{"formula": "polar Pca2₁ phase of ZrO2 with 12.5 cat.% Nb and N on 6.25% of anion sites", "case": "cell relaxed to zero stress, single Zr28Nb4O60N4 SQS, all units switched together via the tetragonal structure", "xc": "DFT-LDA", "remark": "not checked against measurements; the tetragonal structure is distorted", "energy barrier to polarisation reversal, ΔEb [meV per formula unit]": 41.8, "energy of the polarization-reversed state with respect to the starting state, for a fixed dopant arrangement [meV per formula unit]": -0.7, "spontaneous polarization Ps (half the switched charge along c) [μC/cm2]": 57.4}
{"formula": "polar Pca2₁ phase of HfO2 with 6.25 cat.% Nb and N on 3.12% of anion sites", "case": "no applied stress, one quasirandom Hf30Nb2O62N2 supercell, single-domain homogeneous reversal, Pbcm-mediated, O crossing from one side of the cation planes to the other", "xc": "DFT-LDA", "remark": "not checked against measurements", "energy barrier to polarisation reversal, ΔEb [meV per formula unit]": 161.7, "energy of the polarization-reversed state with respect to the starting state, for a fixed dopant arrangement [meV per formula unit]": 4.4, "spontaneous polarization Ps (half the switched charge along c) [μC/cm2]": 67.0}
{"formula": "wurtzite-structure AlN containing 8.33 at.% magnesium and 4.17 at.% tantalum relative to total cations", "case": "zero external stress, single Al42Mg4Ta2N48 SQS cell, concerted ferroelectric switching via layered hexagonal geometry", "xc": "DFT-LDA", "remark": "not checked against measurements", "energy barrier to polarisation reversal, ΔEb [meV per formula unit]": 142.9, "energy of the polarization-reversed state with respect to the starting state, for a fixed dopant arrangement [meV per formula unit]": 3.3, "spontaneous polarization Ps (half the switched charge along c) [μC/cm2]": 130.8}
{"formula": "Pca2₁ Hf0.5Zr0.5O2 with 6.25% Gd on cation sites, compensated by vacancies on 1.56% of O sites", "case": "(001) film biaxially strained by +3%, one Hf15Zr15Gd2O63 SQS, P reversal in 32 f.u., lowest path found, path unconstrained", "xc": "GGA-PBEsol", "remark": "not checked against measurements; the path passes a structure below both polar states; its saddle is one of uniform reversal", "energy barrier to polarisation reversal, ΔEb [meV per formula unit]": 18.1}
{"formula": "Pca2₁ HfO2 with 6.25% Al on cation sites, compensated by vacancies on 1.56% of O sites", "case": "cell relaxed to zero stress, single Hf30Al2O63 SQS, all units switched together via the tetragonal structure", "xc": "DFT-LDA", "remark": "not checked against measurements; the tetragonal structure is distorted", "energy barrier to polarisation reversal, ΔEb [meV per formula unit]": 60.0, "energy of the polarization-reversed state with respect to the starting state, for a fixed dopant arrangement [meV per formula unit]": 37.5, "spontaneous polarization Ps (half the switched charge along c) [μC/cm2]": 48.3}
{"formula": "w-Al0.75Sc0.25N with 6.25% Ge and 2.08% compensating vacancies on the cation sublattice", "case": "zero external stress, single Al32Sc12Ge3N48 SQS cell, concerted ferroelectric switching via layered hexagonal geometry", "xc": "r²SCAN+rVV10", "remark": "not checked against measurements", "energy barrier to polarisation reversal, ΔEb [meV per formula unit]": 138.3, "energy of the polarization-reversed state with respect to the starting state, for a fixed dopant arrangement [meV per formula unit]": 4.8, "spontaneous polarization Ps (half the switched charge along c) [μC/cm2]": 116.1}
{"formula": "wurtzite-structure AlN containing 12.5 at.% zinc and 12.5 at.% silicon relative to total cations", "case": "zero stress, single Al36Zn6Si6N48 SQS, lowest-energy unconstrained switching path found, 48 f.u. reversed", "xc": "HSE06 on r²SCAN+rVV10 geometries", "remark": "not checked against measurements", "energy barrier to polarisation reversal, ΔEb [meV per formula unit]": 79.4}
{"formula": "polar Pca2₁ phase of ZrO2 with 12.5 cat.% La and F on 6.25% of anion sites", "case": "cell relaxed to zero stress, single Zr28La4O60F4 SQS, all units switched together via the tetragonal structure", "xc": "r²SCAN+rVV10", "remark": "not checked against measurements", "energy barrier to polarisation reversal, ΔEb [meV per formula unit]": 46.0, "energy of the polarization-reversed state with respect to the starting state, for a fixed dopant arrangement [meV per formula unit]": 35.6, "spontaneous polarization Ps (half the switched charge along c) [μC/cm2]": 42.2}
{"formula": "polar orthorhombic (Pca21) HfO2 with Lu on 12.5% of the cation sites and compensating vacancies on 3.12% of the O sites", "case": "stress-free, one quasi-random Hf28Lu4O62 cell, uniform polarization reversal with oxygen crossing the cation planes, through Pbcm", "xc": "r²SCAN", "remark": "not checked against measurements", "energy barrier to polarisation reversal, ΔEb [meV per formula unit]": 210.1, "energy of the polarization-reversed state with respect to the starting state, for a fixed dopant arrangement [meV per formula unit]": 15.6, "spontaneous polarization Ps (half the switched charge along c) [μC/cm2]": 70.4}
{"formula": "Lu/Ta co-substituted Pca2₁ ZrO2 (Lu on 12.5% of cation sites, Ta on 12.5% of cation sites)", "case": "cell relaxed to zero stress, single Zr24Lu4Ta4O64 SQS, all units switched together via the tetragonal structure", "xc": "HSE06 on r²SCAN+rVV10 geometries", "remark": "not checked against measurements", "energy barrier to polarisation reversal, ΔEb [meV per formula unit]": 36.8}
{"formula": "Ge-doped polar orthorhombic Hf0.5Zr0.5O2 (Pca2₁) with Ge on 6.25% of cation sites", "case": "ε = -2% (biaxial), (001) film, Hf15Zr15Ge2O64 SQS supercell, uniform P reversal, oxygen moving across the cation planes via a Pbcm structure", "xc": "HSE06 on r²SCAN+rVV10 geometries", "remark": "not checked against measurements", "energy barrier to polarisation reversal, ΔEb [meV per formula unit]": 165.3}
{"formula": "polar Pca2₁ phase of HfO2 with 6.25 cat.% V and N on 3.12% of anion sites", "case": "no applied stress, one quasirandom Hf30V2O62N2 supercell, single-domain homogeneous reversal, Pbcm-mediated, O crossing from one side of the cation planes to the other", "xc": "DFT-LDA", "remark": "not checked against measurements", "energy barrier to polarisation reversal, ΔEb [meV per formula unit]": 141.1, "energy of the polarization-reversed state with respect to the starting state, for a fixed dopant arrangement [meV per formula unit]": 0.2, "spontaneous polarization Ps (half the switched charge along c) [μC/cm2]": 67.9}
{"formula": "AlN (wurtzite), Gd content 8.33% of cation sites", "case": "(0001) film biaxially strained by -1%, one Al44Gd4N48 SQS, P reversal in 48 f.u., lowest path found, path unconstrained", "xc": "r²SCAN", "remark": "not checked against measurements", "energy barrier to polarisation reversal, ΔEb [meV per formula unit]": 67.5}
{"formula": "Al/Ta co-substituted Pca2₁ ZrO2 (Al on 6.25% of cation sites, Ta on 6.25% of cation sites)", "case": "zero stress, single Zr28Al2Ta2O64 SQS, lowest-energy unconstrained switching path found, 32 f.u. reversed", "xc": "DFT-LDA", "remark": "not checked against measurements; the saddle is unconfirmed", "energy barrier to polarisation reversal, ΔEb [meV per formula unit]": 13.3}
{"formula": "Pca2₁ ZrO2 with 6.25% Gd on cation sites, compensated by vacancies on 1.56% of O sites", "case": "(001) film biaxially strained by +2%, one Zr30Gd2O63 SQS, P reversal in 32 f.u., lowest path found, path unconstrained", "xc": "r²SCAN+rVV10", "remark": "not checked against measurements; the path passes a structure below both polar states", "energy barrier to polarisation reversal, ΔEb [meV per formula unit]": 10.7}
{"formula": "Pca2₁ Hf0.5Zr0.5O2 with 6.25% Sc on cation sites, compensated by vacancies on 1.56% of O sites", "case": "cell relaxed to zero stress, single Hf15Zr15Sc2O63 SQS, all units switched together via the tetragonal structure", "xc": "r²SCAN+rVV10", "remark": "not checked against measurements", "energy barrier to polarisation reversal, ΔEb [meV per formula unit]": 47.0, "energy of the polarization-reversed state with respect to the starting state, for a fixed dopant arrangement [meV per formula unit]": 6.2, "spontaneous polarization Ps (half the switched charge along c) [μC/cm2]": 50.1}